Formula; Space group; Functional; Result
LiFeNi₂; Fm3̄m; r2SCAN; theoretical band gap 0.00 eV
Th₆PbSnC₂; Fm3̄m; r2SCAN; volume 26.3 Å³/atom
Sc₂RhSi₂; P4/mbm; r2SCAN; energy of formation -1.04 eV/atom
Zn₃FeTeSe₃; Pmm2; r2SCAN; "density 5.31 g/cm³; energy above competing phases 65 meV/atom; cohesive energy 2.97 eV/atom"
Na₂Bi₂Fe₃F₁₇; P1̄; r²SCAN+rVV10; energy of formation -2.68 eV/atom
FeO; C2/c; r2SCAN; theoretical band gap 0.00 eV
GeMoO₄; I4₁/a; r2SCAN; theoretical band gap 1.88 eV
Cr₂NH; P6₃/mmc; r2SCAN; "density 6.69 g/cm³; energy above competing phases 104 meV/atom; cohesive energy 3.85 eV/atom; states at Fermi level 0.25 per eV per atom"